ωB97X-D3(BJ) predicts that the gas-phase abstraction Ir(acac)(CO)2 + Cl → Ir(CH3C(O)CHC(CH2)O)(CO)2 + HCl (acac: acetylacetonate) has an entropy of reaction at 298 K and 1 bar of 23.9 J/(mol K) and a zero-point energy correction to the reaction enthalpy of -16.8 kJ/mol. DFT-HSE06 predicts that an N dangling bond (backed by two Si) with added H near the interface of SiO2 on Si3N4 (model 2) (within non-crystalline Si3N4, 1.2 Å from interface no. 2) (remark: one site in one model; a metastable level; the glass itself may hold the carrier; a lower structure may be missing; this method missed its lab check) has a (+2/+1) charge transition level above the VBM of amorphous Si3N4 of 0.38 eV. r2SCAN+rVV10 predicts that a short-circuited MoSi2(001)/Hf0.5Zr0.5O2(001)/MoSi2(001) capacitor with a ferroelectric Pca2_1 film and Si-terminated electrodes (8 cation planes thick, ordered alloy, tetragonal MoSi2 strained to fit the film, abrupt single-domain model, polarization counted from cubic fluorite, polarized from bottom to top, with one O moved from the film's outermost layer into the electrode at the top interface, one per 53 Å², neutral cell, planes counted from the interface that the polarization points away from) (remark: not checked against measurements) has a N(E_F) in cation plane 7 of 0.0034 per eV per cation and a N(E_F) in cation plane 8 of 0.043 per eV per cation. r2SCAN with half a core hole predicts that an O atom (neighbours Zn at 2.08 Å (which has 5 O), Zn at 2.09 Å (5 O), In at 2.10 Å (5 O), In at 2.12 Å (5 O)) in amorphous ternary oxide containing indium and zinc in a mole ratio of 1 to 3 (non-defective cell, melt-quench realization 2, spectrum broadened by 1 eV, photon energies calibrated using the experimental ZnO peak) (remark: not checked against measurements; a learned potential made the glass) has an O K-edge σ_abs at peak 1 of 2 of 0.75 Mb and an absolute height of the 2nd of 2 peaks in the oxygen K-edge absorption spectrum of 1.14 Mb. r2SCAN+rVV10 gives a 3-atom Mo cluster on TiN(111), with a full layer of O in the places of the next N, and H on one O in three (lowest-energy 3D or upright configuration) (remark: an idealized termination) a minimum Mo–Mo distance within the cluster of 2.18 angstrom, a distance to the nearest surface O atom of 2.06 angstrom, an overall charge state of the cluster from Bader charge analysis of 0.86 e, a Hirshfeld-partitioned net spin moment on the supported cluster of 1.0 μB and an E_adh, frozen free-cluster reference (positive = bound) of 3.39 eV. rev-vdW-DF2 predicts that the band of the rock of CH3 bonded to N (mixed with the antisymmetric deformation of CH3 bonded to N; the highest in wavenumber of 4 such; one mode per cell) at the reacting site after the step N-H* + SiMe3(NMe2) → N-SiMe2(NMe2)* + CH4 on β-Si3N4(0001) with surface densities of 6.0 nm⁻² for NH2 and 6.0 nm⁻² for NH (A_cell = 1.5 nm²) (remark: not checked against measurements; the product may have lower forms) has an integrated IR absorption intensity per cell, polarised along the surface normal of 9.5 km/mol. CCSD(T)//PBE0-D3(BJ) predicts that the gas-phase reaction WCp2H2 + NH3 → WCp2H(NH2) + H2 (remark: not checked against measurements; the barrier from the reactants' complex may be much higher) has a ΔH‡ (298 K), one step, relative to separated reactants of 247.3 kJ/mol. LAK + Boltzmann transport with a constant relaxation time gives LuNiSn4 intermetallic (#65) (r²SCAN meta-GGA geometry, axes labelled b, c, a from longest to shortest) (remark: the same calculation in r2SCAN missed its lab check on Hall coefficients for a constant mean free path; a component's sign depends on the scattering that is assumed; so anisotropic that a polycrystal's value can lie far from the mean) an ordinary Hall coefficient for B ∥ a and ω_cτ ≪ 1 at 295 K (R_H < 0 for electrons) of 9.80 ×10⁻¹⁰ m³/C, an ordinary R_H (B ∥ b, B → 0, 295 K) of -0.592 ×10⁻¹⁰ m³/C, a low-field ordinary Hall coeff. (295 K, B ∥ c, n-type negative) of 8.91 ×10⁻¹⁰ m³/C and an ordinary R_H at 295 K (low-field limit, directional average, negative if electron-like) of 6.04 ×10⁻¹⁰ m³/C. ωB97M-V//ωB97X-D3(BJ) predicts that gas-phase bond cleavage in InBr2⁻ yielding InBr + Br⁻ (remark: not checked against measurements) has a dissociation energy (T = 0 K) of 1.46 eV. rev-vdW-DF2 gives scission of CH3CNCH3* into CH3NCCH2* and H* on Si-terminated MnP-type RhSi(011) (cell axes ordered b < a < c) (remark: this method missed its lab check) an activation energy (E_a) relative to the adsorbed reactant state of 1.22 eV. HSE06 (relaxed in HSE06) predicts that amorphous InGaZnO4 containing an H_i defect (sample #3 (168 atoms), Fermi level at the CBM, relative to ½H2) (remark: a learned potential made the glass; the activation energy is too high, to judge by measurements) has a ΔE_f(min) + ΔE_m(long-range) for charge state +1 of 0.34 eV. PBEsol + dilute-defect thermodynamics predicts that Pt on Al's site in Pt2Al3 (P-3m1) (the 1a Al site) (remark: not checked against measurements) has an effective defect formation energy in the stoichiometric compound at low temperature of 2.85 eV. DFT-HSE06 gives a regular Al-O bond near the interface of amorphous Al2O3 on amorphous InGaZn4O7 (2.9 Å into the amorphous Al2O3 from interface 1, total charge 0, reaction: Al-O + H2O → Al-OH + H-O) (remark: one path at one site in one model; the bonds that change differ from those named; not checked against measurements) a relative energy of the initial state (zero: separated neutral site and H2O gas molecule) of 0.52 eV and an energy change from the isolated neutral site and gaseous H2O to the final state of 0.90 eV. HSE06 on r2SCAN geometries predicts that an O atom (bonded to 2 In and 2 Zn; 3.98 Å from the defect) at interstitial H (charge +1; as a hydroxyl; nearest metals In at 2.6 Å, In at 2.7 Å, In at 2.9 Å, In at 3.0 Å and In at 3.2 Å) in amorphous ternary oxide containing indium and zinc in a mole ratio of 5 to 1 (remark: such values missed their lab check; a learned potential made the glass) has a ¹⁷O quadrupole coupling constant (C_Q) of 2.52 MHz. DFT (LDA) gives perovskite SrTiO3 with 1 N for O and 1 F for O in 8 formula units (lowest arrangement found, stress-free, space group P1, pseudocubic axes a ≤ b ≤ c, single domain at 0 K and fixed strain) (remark: the same calculation in r2SCAN+rVV10 missed its lab check; a very soft mode makes the permittivity uncertain along one axis; functionals disagree on how polar it is; the cell is polar, so this may be a frozen ferroelectric's response; its symmetry isn't settled; omits the quantum motion that keeps real SrTiO3 non-polar) a lowest principal static k-value of 209, an intermediate principal static relative permittivity of 248 and a largest principal static dielectric constant of 317. HSE06 (partly with r2SCAN force constants) + T-matrix predicts that interstitial H in zinc-blende AlAs (F-43m) (charge +1) (remark: not checked against measurements; the defect's scattering is probably a little low; a weak resonance can come from the cell's size; rough, as an atom is too loosely held to be harmonic) has a resonant frequency of phonon–defect scattering of 1.7 THz. r2SCAN+rVV10 predicts that antipolar orthorhombic (Pbca) HfO2 with Sr on 3.12% of the cation sites and compensating vacancies on 1.56% of the O sites (clamped to the polar phase's (001) plane at -2% biaxial strain, in its own lowest orientation, one quasi-random Hf31SrO63 cell) (remark: not checked against measurements) has a ΔE vs. polar Pca21 film of -50.5 meV per formula unit. rev-vdW-DF2 predicts that the CF3C(O)CC(O)O/Cu(111) adsorption system has a shortest adsorbate-to-substrate O–Cu bond distance of 2.00 angstrom, a shortest adsorbate-to-substrate C–Cu bond distance of 1.99 angstrom, a length of the longest O-C bond within the adsorbed species of 1.37 angstrom, a maximum C-C bond length within the adsorbate of 1.54 angstrom and a length of the longest C-F bond within the adsorbed species of 1.36 angstrom. r2SCAN + T-matrix and Boltzmann transport predicts that a zirconium substitutional on hafnium (Zr_Hf) in monoclinic HfO2 (direction-averaged, at a neutral defect density of 1e20 cm^-3) (remark: this method missed its lab check; the host's anharmonic force constants fit less well than usual) has a relative decrease in lattice thermal conductivity κ_L at 300 K of 3.4 % and an added lattice thermal resistivity Δ(1/κ_L) at 300 K of 2.7 m K/kW. HSE06 on r2SCAN geometries gives an H atom (neighbours Zn at 1.62 Å (which has 3 O), In at 2.13 Å (5 O), In at 2.23 Å (5 O); nearest O at 2.49 and 2.62 Å) at an O vacancy holding one H (charge +1; as H on metal; the missing O was bonded to 3 In and 1 Zn; nearest metals Zn at 1.8 Å, In at 2.1 Å, In at 2.3 Å, In at 2.6 Å and In at 3.4 Å) in amorphous ternary oxide containing indium and zinc in a mole ratio of 2 to 1 (remark: such values missed their lab check, which had only other elements; a learned potential made the glass) a ²H NMR quadrupolar coupling parameter C_Q of 0.059 MHz and an EFG asymmetry parameter η of 0.47. RPBE + transition-state theory with a kT/h prefactor predicts that an O vacancy near the interface of SiO2 on relaxed Si0.25Ge0.75(001) (0.1 Å into the Si0.25Ge0.75 from interface 1, total charge 0, reaction: Si-Si + H2 → Si-H + H-Si) (remark: one path at one site in one model; the reactants have a lower arrangement; not checked against measurements) has a base-10 logarithm of the zero-point-corrected forward rate in s⁻¹ at 125 °C of -5.5 and a base-10 logarithm of the zero-point-corrected forward rate in s⁻¹ at 400 °C of 2.2. binary-encounter-Bethe (BEB) theory on Hartree-Fock orbitals with an ωB97M-V threshold gives gaseous Zn(nBu) (name: butylzinc) (remark: not checked against measurements) a total electron impact ionisation cross-section at 50 eV of 13.4 Å², a total electron impact ionisation cross-section at 70 eV of 14.1 Å², a total electron impact ionisation cross-section at 100 eV of 13.6 Å², a total electron impact ionisation cross-section at 200 eV of 11.0 Å², a total electron impact ionisation cross-section at 500 eV of 6.67 Å² and a total electron impact ionisation cross-section at 1000 eV of 4.15 Å². a collision-limit estimate on r2SCAN-D4//PBE0-D3(BJ) with Lindemann falloff gives the gas-phase reaction Ir(CH2CHCHCH2)Cp → Ir(CH2CHCHCH)Cp + H (remark: not checked against measurements) a log10 of the upper-bound first-order rate constant (s⁻¹) at 300 °C under 100 Pa of N2 of -18.4. r2SCAN + transition-state theory predicts that an O vacancy in amorphous In-Zn oxide (In:Zn = 1:2) (mean over samples) (remark: a learned potential made the glass; not checked against measurements) has an activation energy of the defect diffusion coefficient, charge +2, 100–400 °C of 1.16 eV. rev-vdW-DF2 predicts that the reaction Al(CH2CHCH2)(CH3)* → Al(CH3)* + CH2CHCH2* on Al/Ir-terminated IrAl(110) (remark: this method puts whole depositions too far uphill) has a reaction energy relative to isolated adsorbed species, without coadsorbate interactions of -0.56 eV. RPBE gives Ni6 cluster on Co(0001) (lowest-energy 3D or upright configuration) a minimum Ni–Ni distance within the cluster of 2.30 angstrom, a distance to the nearest surface Co atom of 2.34 angstrom, an overall charge state of the cluster from Bader charge analysis of -0.20 e, a Hirshfeld-partitioned net spin moment on the supported cluster of 5.0 μB and an E_adh, frozen free-cluster reference (positive = bound) of 9.07 eV. scalar-relativistic r2SCAN predicts that a pair of neutral Cl and I atoms in vacuum (lowest-energy electronic solution found, vs. two non-interacting atoms) (remark: not checked against measurements) has an interaction energy at a separation of 0.25 Å of 9367.7 eV, an interaction energy at a separation of 0.3 Å of 6236.8 eV, an interaction energy at a separation of 0.35 Å of 4213.9 eV, an interaction energy at a separation of 0.4 Å of 2958.8 eV, an interaction energy at a separation of 0.45 Å of 2152.9 eV and an interaction energy at a separation of 0.5 Å of 1617.0 eV. LAK + Boltzmann transport with a constant mean free path gives SrBi3 (Pm-3m) (r2SCAN structure) (remark: not checked against measurements; without dispersion, so weakly bound layers or chains may lie too far apart) a Δρ_⊥/ρ_0 (orbital, averaged over three axes, Bλ = 100 T·nm) of 1.7 %, a Δρ_⊥/ρ_0 (orbital, averaged over three axes, Bλ = 1000 T·nm) of 41 %, a longitudinal Lorentz-force magnetoresistance Δρ/ρ_0 (three-axis mean, B × mean free path = 100 T nm) of 0.73 % and a longitudinal Lorentz-force magnetoresistance Δρ/ρ_0 (three-axis mean, B × mean free path = 1000 T nm) of 12 %. r2SCAN+rVV10 predicts that the reaction HfCl4 → HfCl3* + Cl* on hydroxylated monoclinic ZrO2 (-111) surface with a bridging OH density of 4.5 nm⁻² (slab cell with a surface area of 1.33 nm²) (remark: this method missed its lab check on barriers; an unconfirmed saddle; includes a rearrangement of the surface; the saddle may be that of another motion) has an activation barrier from the adsorbed state of 1.35 eV. PBEsol on HSE06 geometries gives a pair made of a carbon vacancy and a titanium substitutional on silicon (V_C–Ti_Si) in 4H-SiC (4H polytype, charge +1, spin 1/2, on the hexagonal site of C and the quasi-cubic site of Si, about Cs symmetry, nucleus: C with 4 Si at 1.87 to 1.93 Å, 2.87 Å from the atom with the most spin) an isotropic ¹³C hyperfine coupling constant of 29.3 MHz, a ¹³C anisotropic hyperfine parameter b (A∥ = a + 2b) of 5.84 MHz and a site spin magnetisation (Voronoi-cell integration) of 0.061 electrons. PBEsol ΔSCF on r2SCAN+rVV10 geometries gives a C atom (in C6H15O3Si; bonded to 3 H and C; 5.3 Å above the adsorbate-free surface's top heavy atom; one of 2 alike) of reacted Si(OEt)4 (split into C6H15O3Si (on Ir and O) and C2H5O (on Ir)) on Ir(111)-(2×2) with 0.25 ML of O in fcc sites (at a coverage of 0.98/nm²) (remark: its lab check passed, but had no case like this; other products may be lower; the hole is probably overscreened in this small cell; a charge-transfer final state, so the main line may lie higher) a C 1s core-level binding energy relative to E_F (calibrated against one experimental peak) of 285.34 eV. LAK on r2SCAN geometries gives an O atom (neighbours In at 2.09 Å (which has 6 O), In at 2.12 Å (4 O), In at 2.16 Å (5 O); 3.0 Å from the defect) at an O vacancy (charge +1; the missing O was bonded to 2 In and 1 Ga; nearest metals Ga at 1.8 Å, In at 2.1 Å, In at 2.4 Å, In at 2.8 Å and Ga at 3.4 Å) in amorphous multicomponent oxide with In, Ga and Zn cations in a mole ratio of 2:1:1 (remark: a learned potential made the glass; this form is never the stable one in HSE06) a N_s↑ − N_s↓ in the atom's PAW sphere of 0.005 electrons and a p-projected spin density integrated over the atomic PAW sphere of 0.061 electrons.